First-principles data

- UTeO5 in Pbcm: r²SCAN+rVV10 m_h* (∥ b) 1.6 mₑ, hole eff. mass (a direction) 2.7 mₑ, m_h* along c 3.7 mₑ
- TlBeBr3 in C2/m: r²SCAN+rVV10 average QTAIM charge of Tl 0.73 e, average QTAIM charge of Be 1.69 e, average QTAIM charge of Br -0.80 e
- ZnIrNbO6 in P42nm: r²SCAN electron effective mass in the ab plane 2.6 mₑ
- Sr4YZn5 in P4/mmm: r²SCAN electron occupation of the 4d subshell per yttrium atom 2.7, yttrium 4d band centre (filled states only, Fermi level at zero) -1.58 eV, electron occupation of the 3d subshell per zinc atom 10, zinc 3d band centre (filled states only, Fermi level at zero) -7.20 eV